Simulation summary

[ωB97X-D3(BJ)] gaseous SiF(OEt), name: ethoxofluorosilicon: Hirshfeld charge q(Si) = 0.34 e, Hirshfeld charge q(F) = -0.22 e, Hirshfeld fragment charge of the ethoxido ligand = -0.13 e
[ωB97X-D3(BJ)] gaseous SiCl3(NEt2)⁺, doublet, cation of: trichloro(diethylamino)silane: Hirshfeld charge q(Si) = 0.42 e, Hirshfeld charge per Cl atom = -0.01 e, Hirshfeld partial charge on the diethylamino group = 0.59 e, unpaired spin population on silicon from Hirshfeld analysis = 0.03, unpaired spin population on each chlorine from Hirshfeld analysis = 0.03, Hirshfeld spin population on the NEt2 ligand = 0.93
[ωB97X-D3(BJ)] gaseous SiMe(NEt2), name: (diethylamido)(methyl)silicon: Hirshfeld charge q(Si) = 0.15 e, charge on the methyl ligand from Hirshfeld population analysis = -0.12 e, Hirshfeld partial charge on the diethylamino group = -0.04 e
[ωB97X-D3(BJ)] gaseous SiEtCl2⁺, singlet, cation of: dichloro(ethyl)silicon: Hirshfeld charge q(Si) = 0.64 e, total Hirshfeld charge of the C₂H₅ ligand = 0.18 e, Hirshfeld charge per Cl atom = 0.09 e
[ωB97X-D3(BJ)] gaseous SiCl2(NEt2)⁻, singlet, anion of: dichloro(diethylamido)silicon: Hirshfeld charge q(Si) = -0.01 e, minimum Hirshfeld charge on a single Cl atom = -0.35 e, max. Hirshfeld charge on one Cl atom = -0.31 e, Hirshfeld partial charge on the diethylamino group = -0.34 e
[ωB97X-D3(BJ)] gaseous Si(OMe)2(OtBu), name: (tert-butoxo)dimethoxosilicon: Hirshfeld charge q(Si) = 0.39 e, Hirshfeld charge summed over the atoms of a single methoxo ligand = -0.14 e, Hirshfeld charge q(OtBu) = -0.11 e, unpaired spin population on silicon from Hirshfeld analysis = 0.69, net Hirshfeld spin per methoxy fragment = 0.1, Hirshfeld spin population on the tert-butoxide ligand = 0.11
[ωB97X-D3(BJ)] gaseous Si(nPr)(OMe)2⁻, singlet, anion of: dimethoxo(propyl)silicon: Hirshfeld charge q(Si) = -0.03 e, Hirshfeld charge on the propyl ligand = -0.30 e, Hirshfeld charge summed over the atoms of a single methoxo ligand = -0.33 e
[ωB97X-D3(BJ)] gaseous SiF2I, name: difluoroiodosilyl radical: Hirshfeld charge q(Si) = 0.40 e, Hirshfeld charge per F atom = -0.19 e, Hirshfeld charge q(I) = -0.03 e, unpaired spin population on silicon from Hirshfeld analysis = 0.67, unpaired spin population on each fluorine from Hirshfeld analysis = 0.06, unpaired spin population on iodine from Hirshfeld analysis = 0.21
[ωB97X-D3(BJ)] gaseous SiCl2(NH3)⁻, doublet, in loosely held pieces, anion of: amminedichlorosilicon: Hirshfeld charge q(Si) = -0.25 e, Hirshfeld charge per Cl atom = -0.33 e, unpaired spin population on silicon from Hirshfeld analysis = 0.81, unpaired spin population on each chlorine from Hirshfeld analysis = 0.08
[ωB97X-D3(BJ)] gaseous SiF3(Me-amd), name: (N,N'-dimethylacetamidinato)trifluorosilane: Hirshfeld charge q(Si) = 0.52 e, minimum Hirshfeld charge on a single F atom = -0.24 e, max. Hirshfeld charge on one F atom = -0.22 e, Hirshfeld charge on the N,N'-dimethylacetamidinato ligand = 0.15 e
[ωB97X-D3(BJ)] gaseous SiMe4⁺, doublet, cation of: tetramethylsilane: Hirshfeld charge q(Si) = 0.53 e, min. Hirshfeld charge per Me ligand = 0.05 e, most positive methyl ligand charge (Hirshfeld) = 0.33 e, unpaired spin population on silicon from Hirshfeld analysis = 0.17, minimum Hirshfeld spin population on a single methyl ligand = 0.04, maximum Hirshfeld spin on an individual methyl ligand = 0.69
[ωB97X-D3(BJ)] gaseous SiMe3(NCO)⁺, doublet, cation of: (isocyanato)trimethylsilane: Hirshfeld charge q(Si) = 0.57 e, min. Hirshfeld charge per Me ligand = 0.07 e, most positive methyl ligand charge (Hirshfeld) = 0.32 e, Hirshfeld charge on the isocyanato ligand = -0.03 e, unpaired spin population on silicon from Hirshfeld analysis = 0.14, minimum Hirshfeld spin population on a single methyl ligand = 0.05
[ωB97X-D3(BJ)] gaseous Si(allyl)Me3⁺, doublet, cation of: (allyl)trimethylsilane: Hirshfeld charge q(Si) = 0.47 e, sum of Hirshfeld atomic charges over the allyl ligand = 0.52 e, net Hirshfeld charge of each methyl (CH3) ligand = 0.00 e, unpaired spin population on silicon from Hirshfeld analysis = 0.10, Hirshfeld spin population on the allyl ligand = 0.84, Hirshfeld fragment spin population per methyl ligand = 0.01
[ωB97X-D3(BJ)] gaseous Si(NCO)2, name: bis(isocyanato)silicon: Hirshfeld charge q(Si) = 0.38 e, Hirshfeld charge on each isocyanato ligand = -0.19 e
[ωB97X-D3(BJ)] gaseous SiF2(NHtBu)⁻, singlet, anion of: (tert-butylamido)difluorosilicon: Hirshfeld charge q(Si) = -0.06 e, Hirshfeld charge per F atom = -0.29 e, Hirshfeld charge on the tert-butylamido ligand = -0.35 e
[ωB97X-D3(BJ)] gaseous SiMe2(nBu)⁻, singlet, anion of: butyldimethylsilicon: Hirshfeld charge q(Si) = -0.15 e, net Hirshfeld charge of each methyl (CH3) ligand = -0.26 e, Hirshfeld charge on the butyl ligand = -0.32 e
[ωB97X-D3(BJ)] gaseous SiF2(OiPr)⁺, singlet, cation of: difluoro(isopropoxo)silicon: Hirshfeld charge q(Si) = 0.97 e, Hirshfeld charge per F atom = -0.09 e, Hirshfeld charge of the isopropoxy group = 0.20 e
[ωB97X-D3(BJ)] gaseous SiCl2(SH)⁻, singlet, anion of: dichloro(sulfanyl)silicon: Hirshfeld charge q(Si) = -0.08 e, Hirshfeld charge per Cl atom = -0.32 e, Hirshfeld charge q(SH) = -0.28 e
[ωB97X-D3(BJ)] gaseous SiFI⁻, doublet, anion of: fluoroiodosilylene: Hirshfeld charge q(Si) = -0.27 e, Hirshfeld charge q(F) = -0.29 e, Hirshfeld charge q(I) = -0.44 e, unpaired spin population on silicon from Hirshfeld analysis = 0.85, unpaired spin population on fluorine from Hirshfeld analysis = 0.06, unpaired spin population on iodine from Hirshfeld analysis = 0.09
[ωB97X-D3(BJ)] gaseous SiMe2(NEtMe)⁻, singlet, anion of: (ethylmethylamido)dimethylsilicon: Hirshfeld charge q(Si) = -0.10 e, net Hirshfeld charge of each methyl (CH3) ligand = -0.27 e, Hirshfeld group charge of the methylethylamido (NMeEt) ligand = -0.37 e
[ωB97X-D3(BJ)] gaseous Si(OH)2, name: dihydroxosilicon: Hirshfeld charge q(Si) = 0.29 e, algebraically smallest sum of Hirshfeld atomic charges over one hydroxo ligand = -0.15 e, most positive Hirshfeld (stockholder) charge on a coordinated OH group = -0.14 e
[ωB97X-D3(BJ)] gaseous SiH2Br⁺, singlet, cation of: bromosilyl radical: Hirshfeld charge q(Si) = 0.73 e, Hirshfeld charge per H atom = 0.03 e, Hirshfeld charge q(Br) = 0.21 e
[ωB97X-D3(BJ)] gaseous SiCl2(NCO)⁻, singlet, anion of: dichloro(isocyanato)silicon: Hirshfeld charge q(Si) = 0.03 e, Hirshfeld charge per Cl atom = -0.31 e, Hirshfeld charge on the isocyanato ligand = -0.41 e
[ωB97X-D3(BJ)] gaseous SiCl3(SH)⁻, doublet, anion of: trichloro(sulfanyl)silane: Hirshfeld charge q(Si) = 0.12 e, minimum Hirshfeld charge on a single Cl atom = -0.35 e, max. Hirshfeld charge on one Cl atom = -0.24 e, Hirshfeld charge q(SH) = -0.20 e, unpaired spin population on silicon from Hirshfeld analysis = 0.54, lowest Hirshfeld spin population among the chlorine atoms = 0.05
[ωB97X-D3(BJ)] gaseous SiH(OH)2⁺, singlet, cation of: hydridodihydroxosilicon: Hirshfeld charge q(Si) = 0.89 e, Hirshfeld charge on the terminal H atom bonded to the central Si = 0.05 e, partial charge per OH ligand by Hirshfeld partitioning = 0.03 e
[ωB97X-D3(BJ)] gaseous SiCl2(NCMe)⁺, doublet, cation of: (acetonitrile)dichlorosilicon: Hirshfeld charge q(Si) = 0.47 e, Hirshfeld charge per Cl atom = 0.01 e, Hirshfeld charge on the acetonitrile ligand = 0.52 e, unpaired spin population on silicon from Hirshfeld analysis = 0.68, unpaired spin population on each chlorine from Hirshfeld analysis = 0.12, Hirshfeld spin population on the acetonitrile ligand = 0.08
[ωB97X-D3(BJ)] gaseous SiF2(OMe), name: difluoro(methoxo)silicon: Hirshfeld charge q(Si) = 0.50 e, Hirshfeld charge per F atom = -0.19 e, methoxy group Hirshfeld charge q(OMe) = -0.11 e, unpaired spin population on silicon from Hirshfeld analysis = 0.75, unpaired spin population on each fluorine from Hirshfeld analysis = 0.07, Hirshfeld spin density on the methoxy group = 0.11
[ωB97X-D3(BJ)] gaseous SiF(NMe2)2⁺, singlet, cation of: bis(dimethylamido)fluorosilicon: Hirshfeld charge q(Si) = 0.73 e, Hirshfeld charge q(F) = -0.12 e, Hirshfeld group charge per coordinated dimethylamide = 0.20 e
[ωB97X-D3(BJ)] gaseous SiF2(NHtBu)⁺, singlet, cation of: (tert-butylamido)difluorosilicon: Hirshfeld charge q(Si) = 0.89 e, Hirshfeld charge per F atom = -0.10 e, Hirshfeld charge on the tert-butylamido ligand = 0.30 e
[ωB97X-D3(BJ)] gaseous Si(nPr)Cl3⁺, doublet, cation of: trichloro(propyl)silane: Hirshfeld charge q(Si) = 0.43 e, Hirshfeld charge on the propyl ligand = 0.46 e, Hirshfeld charge per Cl atom = 0.04 e, unpaired spin population on silicon from Hirshfeld analysis = 0.16, Hirshfeld spin population on the propyl ligand = 0.65, unpaired spin population on each chlorine from Hirshfeld analysis = 0.07
[ωB97X-D3(BJ)] gaseous SiF3(OiPr)⁻, doublet, anion of: trifluoro(isopropoxy)silane (remark: the ion is at best metastable): Hirshfeld charge q(Si) = 0.21 e, minimum Hirshfeld charge on a single F atom = -0.31 e, max. Hirshfeld charge on one F atom = -0.28 e, Hirshfeld charge of the isopropoxy group = -0.33 e, unpaired spin population on silicon from Hirshfeld analysis = 0.70, lowest Hirshfeld spin population among the fluorine atoms = 0.03
[ωB97X-D3(BJ)] gaseous SiHCl2I, name: dichloroiodosilane: Hirshfeld charge q(Si) = 0.30 e, Hirshfeld charge q(H) = -0.05 e, Hirshfeld charge per Cl atom = -0.10 e, Hirshfeld charge q(I) = -0.04 e